VCo2NiSi2 in Pmc2_1, orthorhombic by DFT-PBEsol -> density of states within about 0.4 eV of the Fermi level 0.951 states/eV per atom, spin polarisation near the Fermi level 14.63 %, largest spin moment on one atom 0.825 μB
Ag5NiSn2 in Pm, +3.6% biaxial strain in the (100) plane, other dimensions held by DFT-PBE -> density of states within about 0.4 eV of the Fermi level 0.419 states/eV per atom
GeSi6C7 in R3m, at 4.5 GPa by GFN1-xTB (tight binding) -> density of states within about 0.4 eV of the Fermi level 0.234 states/eV per atom
Pb2Si6CGe7 in P3m1 by DFT-PBE -> density of states within about 0.4 eV of the Fermi level 0.201 states/eV per atom